With PBEsol, we obtain for a neutral Ag-on-Au antisite (site 7 of 7) in Au13Ag3 (No. 38) (32-atom supercell) a DOS near E_F (about ±0.4 eV) of 0.287 states/eV per atom.

With HSE06, we obtain for MgCd3Hg2S6 (Cm) a calculated largest eigenvalue gap in the neighborhood of the Fermi level of 1.651 eV and a calculated gap between the highest occupied and lowest unoccupied levels of 1.651 eV.